Calculated properties

3.5 B atoms per nm² between two hcp Ru(0001) crystals, stacking from bottom to top, close-packed rows parallel by r²SCAN (remark: an idealized interface) -> net Bader charge per unit area of the B -0.4 e/nm²
the gas-phase abstraction GeCl2 + H → GeCl + HCl by transition-state theory with Eckart tunneling on ωB97M-V//ωB97X-D3(BJ) (remark: overstated, as the saddle lies below the reactants; the pair may be trapped as a complex) -> log10(k_∞/cm³ molecule⁻¹ s⁻¹) at 100 °C -9.8, log10(k_∞/cm³ molecule⁻¹ s⁻¹) at 200 °C -9.9, log10(k_∞/cm³ molecule⁻¹ s⁻¹) at 300 °C -10.0, log10(k_∞/cm³ molecule⁻¹ s⁻¹) at 400 °C -10.0
a free-standing (112) film of 6 cation layers cut from anatase (I41/amd) TiO2, with 3 HF taken up on each face per 29 Å² cell by one-shot HSE06 on r2SCAN+rVV10 orbitals and geometries (remark: not checked against measurements) -> surface energy γ (mean of both faces, relative to the crystal and free HF at 0 K) -0.9 J/m², adsorption energy per HF relative to the bare film (negative if favorable) -1.086 eV
Cl_O in amorphous In-Ga-Zn-O (In:Ga:Zn = 3:1:1), charge +1, as a chloride ion, with Cl bonded to In at 2.56 Å, In at 2.63 Å, In at 2.94 Å by r²SCAN (remark: a learned potential made the glass) -> highest harmonic frequency from a partial Hessian of the defect atoms only 256 1/cm, Bader partial charge on that chlorine -0.65 e
In-Ga-Zn oxide (amorphous, 2:1:1 metal atomic ratio), O atom (bonded to 1 In, 1 Ga and 1 Zn at 1.86 to 2.18 Å), non-defective cell, melt-quench realization 1 by HSE06 on r2SCAN geometries (remark: such values missed their lab check; a learned potential made the glass) -> C_Q(¹⁷O) 4.86 MHz
mono-H-terminated Si(100)-(2×1) (one H bonded to each dimer atom), etch step (*Si)SiF3 → *SiF + SiF2(g) (SiF2 leaving; once the site has reacted with 2 HF), 1.18 nm^2 surface supercell by ωB97M-V//r2SCAN+rVV10 (remark: r2SCAN+rVV10 missed its lab check on barriers) -> activation energy 2.11 eV, reverse barrier height referenced to the adsorbed products 0.57 eV, overall energy barrier, desorption included (largest energy rise from any state to any later state) 2.11 eV
a-SiO2 slab with 4.1 surface OH per nm², reaction [CH3O3S]* + Hf(NMe2)4 → NMe2* + [CH3O3S]Hf(NMe2)3 (Hf(NMe2)4 = tetrakis(dimethylamido)hafnium) at a full inhibitor layer of methanesulfonic acid (bound by MeSO3H + OH* → CH3SO3* + H2O; 3.4 per nm²), less one molecule per cell,, 1.45 nm² periodic slab, gas held at 10 Pa by transition-state theory on r2SCAN+rVV10 (remark: not checked against measurements; a higher saddle may lie on the way; an unconfirmed saddle; one patch of a glass that a learned potential made; the separated products may be too high; the slab has a lower form; with estimated vibrations) -> common logarithm of the net per-site reaction rate in s⁻¹ at 150 °C, competition from other reactions ignored 1.0, common logarithm of the net per-site reaction rate in s⁻¹ at 250 °C, competition from other reactions ignored 0.0, common logarithm of the net per-site reaction rate in s⁻¹ at 350 °C, competition from other reactions ignored -0.7
Ga/Sb co-substituted anatase TiO2 with 4 Ga and 4 Sb on the Ti sublattice per 8 f.u., lowest-energy configuration in the search, zero-stress geometry, symmetry P2/c, a ≤ b along the parent anatase axes by PBEsol on r2SCAN+rVV10 geometries (remark: this method missed its lab check) -> optical dielectric constant ε_opt (E ∥ a) 4.11, high-frequency dielectric constant along b 4.11, electronic (ion-clamped) permittivity along c 4.16
bixbyite In2O3 (No. 206), point defect Cd(In), energetically preferred configuration in each charge state by HSE (remark: the supercell may bias an open shell's anisotropy; not checked against measurements) -> lowest eigenvalue of the elastic dipole tensor in charge state 0 (positive for lattice expansion) 1.3 eV, intermediate eigenvalue of the elastic dipole tensor in charge state 0 (positive for lattice expansion) 3.2 eV, maximum eigenvalue of the elastic dipole tensor P_ij for q = 0 (positive = expansive) 4.2 eV
In3AlAs4 (No. 215), point defect Ru(i), chemically ordered alloy by HSE (remark: a lower state may be missing; this method missed its lab check on levels) -> ZPL position for hole capture by a center of charge 0 0.67 eV
AlCl⁻ formation through loss of neutral H2O in DEA to gaseous AlCl(OH2) by ωB97M-V//ωB97X-D3(BJ) (remark: not checked against measurements) -> thermochemical threshold E_th(0 K) 0.30 eV
Mo in place of one Si atom 2.7 Å below the Si-terminated hexagonal MoSi2(10-11) surface by BEEF-vdW on rescaled rev-vdW-DF2 geometries (remark: the same calculation in rev-vdW-DF2 missed its lab check on pure metals) -> Mo_Si defect formation energy with chemical potentials from solid Mo and solid Si 1.75 eV, segregation energy relative to the equivalent site 4.5 Å below the surface (negative if this site is favored) -0.54 eV
amorphous Al2O3 with 7.2 F per nm², reaction F* + aniline → NHPh* + HF, 1.11 nm² cell by HSE06-D3(BJ)//r2SCAN+rVV10 (remark: not checked against measurements; one patch of a glass that a learned potential made; the slab has a lower form) -> ΔE, separated reactants → adsorbed products 0.09 eV, overall energy change of reaction from isolated reactants to isolated products 0.45 eV, E_des of the gaseous product 0.36 eV
the reaction Ta(Cp)* → Ta(cyclo[CCHCHCHCH])* + H* on N-terminated ε-TaN(10-11) by RPBE//rev-vdW-DF2 -> E_a from the adsorbed reactant 0.75 eV
Ag atom occupying the B lattice site of a freestanding h-BN single layer by dielectric-dependent range-separated hybrid r2SCAN -> charge state with the lowest formation energy at midgap E_F 0.00 e, highest accessible stable charge state q 1 e, smallest stable q (signed) -2 e
gas-phase reaction NbCl4(NCO) → NbCl4 + NCO by a collision-limit estimate on ωB97M-V//PBE0-D3(BJ) (remark: not checked against measurements) -> upper-bound log10 k(p→∞) at 200 °C, with k in s⁻¹ -12.6, upper-bound log10 k(p→∞) at 300 °C, with k in s⁻¹ -7.1, upper-bound log10 k(p→∞) at 400 °C, with k in s⁻¹ -3.2
gas-phase dissociation SiH2(SMe2)⁺ → SiH(SMe2)⁺ + H by ωB97M-V//ωB97X-D3(BJ) (remark: not checked against measurements) -> ΔE of dissociation at 0 K 2.40 eV
t-HfO2 (110) slab in vacuum (P42/nmc, 6 cation layers), 1 adsorbed NH3 per face per 26 Å² surface unit cell, indices based on a 3.6 × 3.6 × 5.2 Å unit cell by one-shot HSE06 on r2SCAN+rVV10 orbitals and geometries (remark: not checked against measurements; the film left that phase as it relaxed, and what it became depends on the search; sensitive to the arrangement of H; the k-mesh can miss a band edge) -> two-surface average ionization energy (IE) 6.68 eV, EA (average of both surfaces) 1.32 eV, calculated energy gap (counting any surface states) 5.4 eV
dissociative electron attachment to gas-phase MoFCl4 yielding MoFCl3⁻ + Cl by r2SCAN-D4//ωB97X-D3(BJ) (remark: not checked against measurements) -> thermochemical threshold E_th(0 K) -0.03 eV
NiAl (No. 221), Zr diffusing by the vacancy mechanism, substitutional on the Al site, paired with V_Al by optB86b-vdW on r2SCAN geometries (remark: the same calculation in r2SCAN missed its lab check; an upper bound) -> diffusion activation energy at constant vacancy concentration 1.49 eV
N-covered Al(110) at a coverage of 13.3 N atoms/nm², starting from the clean surface, reaction 1/2 N2(g) → N(surface), 0.90 nm^2 surface supercell by RPBE//r2SCAN+rVV10 (remark: r2SCAN+rVV10 missed its lab check; a rebuilt layer, which a real surface needn't reach) -> avg. reaction energy, zero to current coverage -1.63 eV, average reaction energy from 8.9 per nm² to this coverage -2.13 eV
gas-phase dissociative electron attachment e⁻ + SiH2Et → SiHEt + H⁻ by CCSD(T)//ωB97X-D3(BJ) (remark: not checked against measurements) -> thermochemical threshold E_th(0 K) 2.17 eV
splitting of surface-bound H2O into surface-bound OH and H on the molybdenum (110) surface already carrying 2.3 cyclopentadienyl ligands per square nanometer, cell cross-section 1.75 nm^2 by optB88-vdW//rev-vdW-DF2 (remark: not checked against measurements) -> energy of reaction with all species adsorbed separately -1.40 eV
an intermediate of the gas-phase ligand exchange CuCl + Al(C2H5)3 → Cu(C2H5) + Al(C2H5)2Cl, singlet, with both the old and the new bonds by ωB97X-D3(BJ) -> d(Al–Cl) for the bond formed by the reaction 2.39 Å, Al–Cl Mayer BO (bond made in the reaction) 0.51